Calculated properties

r2SCAN gives CuFeSc2O5 in P-6m2 a maximum atomic magnetic moment μ_max of 3.63 μ_B, a saturation magnetisation μ_0M_s of 0.00 T and an energetic preference for ferromagnetism over the lowest-lying alternative ordering of -322 meV per magnetic atom.
r2SCAN gives Mn₄Si₃ in R3̄ (without spin polarization) a calculated density of 6.82 g/cc, a crystal binding energy relative to isolated atoms of 3.91 eV per atom and a density of states at the Fermi level of 1.146 per eV per atom.
r²SCAN+rVV10 predicts that As₂AuInNa₂ in P2₁/m has a shear elastic modulus of 19 GPa and a Young's modulus of 49 GPa.
r²SCAN+rVV10 gives Cd₂MgSe₂Te in I4̄m2 a net magnetization of 0.00 μB/atom.
r2SCAN predicts that Fe₂Pt in I4/mmm has a volume per atom of 13.2 Å³/atom.
r²SCAN+U gives FeIn₂MnO₆ in Pnma a maximum atomic magnetic moment μ_max of 3.81 μ_B, a saturation magnetisation μ_0M_s of 0.00 T and an energetic preference for ferromagnetism over the lowest-lying alternative ordering of -164 meV per magnetic atom.
r2SCAN predicts that Ba₂Sb₂Te₅ in P2₁/c has a shear elastic modulus of 13 GPa and a Young's modulus of 31 GPa.
r²SCAN+rVV10 gives CdGeNa₂S₄ in Pc a calculated density of 3.01 g/cc, an energy above the convex hull of competing phases of 23 meV atom⁻¹ and a crystal binding energy relative to isolated atoms of 3.41 eV per atom.
r²SCAN+rVV10 predicts that Bi₃Ni₃Ti₂ in Cc has a volume per atom of 19.9 Å³/atom.
r²SCAN+rVV10 gives the (100) surface plane of SSb₂Te₂ in Pnma an E_surf of 0.17 J m⁻².
r2SCAN gives the (110) surface plane of As₈Ca₈LiNa₇ in F4̄3m an E_surf of 0.58 J m⁻².
r2SCAN predicts that Ir₂O₆Os in P4₂/mnm has a calculated density of 11.65 g/cc, an energy above the convex hull of competing phases of -8 meV atom⁻¹, a crystal binding energy relative to isolated atoms of 5.39 eV per atom and a density of states at the Fermi level of 0.32 per eV per atom.